First-principles data

| compound | symmetry | method | remark | mixing energy relative to VNi3 and NbNi3 in the P63/mmc structure [meV/atom] |
|---|---|---|---|---|
| NbVNi6 | P-6m2 | r2SCAN+rVV10 | doubtful: it includes the strain energy of another functional's geometry | 18.21 |